β-USi2, (11-20) face, 10.0 Å film; SevenNet-0 (machine-learned potential); surface energy per unit area 1.1 J/m^2
CoPt2Ni, (100) film, about 9 Å thick ({110} on the underlying tetragonal axes), with Pd for the outermost Pt; HISS; net magnetization 1.0 μ_B/atom